| Compound | Space group | Case | Theory | Remark | Top optical phonon [cm-1] |
|---|---|---|---|---|---|
| gadolinium scandium oxide Gd3ScO | Pm-3m | at 4.5 GPa | HSE06 hybrid DFT | not the ground state; without LO-TO splitting | 298 |